DFT results

tetragonal BaVNiP2 in I-4m2, no. 119 was studied in HSE06, where its electronic density of states near the Fermi level (within about 0.2 eV) equals 0.162 states/eV per atom, its degree of spin polarisation around E_F equals 67.49 % and its largest on-site spin moment equals 1.619 Bohr magnetons.